ωB97M-V//ωB97X-D3(BJ) gives gaseous MoO2(Me-amd) (name: (N,N'-dimethylacetamidinato)dioxomolybdenum) a Mo-centred 4d character of the orbital holding the additional electron in the structurally relaxed anion of 70 %, a Mo-centred 5s character of the orbital holding the additional electron in the structurally relaxed anion of 10 %, an O-centred 2p character of the orbital holding the additional electron in the structurally relaxed anion of 10 % and an excess-electron orbital RMS radius (optimised anion) of 1.6 angstrom.